Calculated properties

compound & space group & case & method & remark & result \\
\hline
monoclinic hafnium oxide & P2$_1$/c, #14 & interstitial B atom, charge +2, spin 1/2, about C1 symmetry, nucleus: Hf with 7 O at 2.01 to 2.32 Å, 4.5 Å from the atom with the most spin & r2SCAN on HSE06 geometries & this charge is never the stable one; the isotropic part lacks core polarization & A$_{iso}$(¹⁷⁷Hf) 25.0 MHz; dipolar ¹⁷⁷Hf hyperfine coupling constant T (A∥ = a$_{iso}$ + 2T) 0.99 MHz \\
Li-Ti codoped zincblende AlN with 4.17% and 8.33% of the cations replaced, respectively & - & σ = 0, single SQS configuration, Al$_{42}$Ti$_4$Li$_2$N$_{48}$ & DFT (r2SCAN) & not checked against measurements & a-axis lattice parameter 4.398 angstrom \\